Compound & Space group & System & Theory & Theoretical VBM–CBM gap [eV] \\
\hline
TiPd2In & Fm-3m & (110) surface, 4.5 Å film & HISS+SOC & 0.00 \\
(110)-oriented FeCo2Ni2 surface & I4mm & slab thickness = 7.0 Å & r2SCAN & 0.00 \\
MgBe2Te3 & Cc & - & PBEsol+D3(BJ) & 1.95 \\
W2MoN3 & P-6m2 & (11-20) surface, 8.5 Å film & PBEsol & 0.00 \\
BaCuNiP4 & I-4m2 & - & LDA & 0.00 \\
Ta2RuCoSi2 & R-3m & - & BEEF-vdW & 0.00 \\
(010)-oriented MgHgZnTe3 surface & Cm & slab thickness = 8.9 Å & PBEsol & 1.55 \\
K2CdGeSeS3 & Cm & - & HSE06 & 3.52 \\